- monoclinic NaSr₄GaAs₂Te₃ [C2/c]: r2SCAN+rVV10 volume 31.4 Å³ per atom
- MgNbOsIr [F-43m]: DFT (r2SCAN) volume 15.3 Å³ per atom
- monoclinic Mg₃₂V₇MoO₄₀ [P2/m]: r2SCAN+U volume 9.6 Å³ per atom
- hexagonal Sc₂Fe₃Al [P6₃/mmc]: DFT (r2SCAN) volume 15.3 Å³ per atom